Simulation summary

crystal  space group  theory  elastic stiffness C11 [GPa]  elastic stiffness C12 [GPa]  elastic stiffness C13 [GPa]  elastic stiffness C33 [GPa]  elastic stiffness C44 [GPa]  elastic stiffness C14 [GPa]
rhombohedral SnInRh3Se2  R-3m  r²SCAN  188  74.1  69.4  192  51.9  -12.5